Compound	Symmetry	Theory	Atomic volume [Å³/atom]
YScIn2Al2N6	P3m1	PET-OMAD-S+D3(BJ) (machine-learned potential)	10.9
spinel ZnCr2Se4	-	DFT (PBEsol)	20.2